Task: estimate the r2SCAN+rVV10 result for a free-standing (011) film of 8 cation layers cut from monoclinic (P21/c) Hf0.5Zr0.5O2 (Hf and Zr in alternate planes, with 3 × (O added as a peroxide) on each face per 38 Å² cell) (remark: not checked against measurements).
Answer: mean bond length of oxygen with 3 cation neighbours on the face of higher vacuum level E<sub>vac</sub> 2.09 Å, mean net atomic charge from Bader analysis for oxygen bonded to 3 cations at the surface with the higher vacuum energy level -1.30 e, mean bond length of peroxide O bound to 1 cation (at the face with the higher vacuum level) 2.05 Å, mean Bader charge of peroxide O bound to 1 cation (at the face with the higher vacuum level) -0.52 e, mean bond length of peroxide O bound to 2 cations (at the face with the higher vacuum level) 2.16 Å and mean Bader charge of peroxide O bound to 2 cations (at the face with the higher vacuum level) -0.62 e